With AM05, we obtain for TlTaSe<sub>3</sub> [Pnma] (remark: doubtful: it includes the strain energy of another functional's geometry) a heat of formation of -0.63 eV/atom.
With PET-MAD-S 1.6+D3(BJ) (machine-learned potential), we obtain for B substituting for C (site 2 of 2) in 4H-SiC [P63mc] (1 in 16) a substitution energy of 2.11 eV.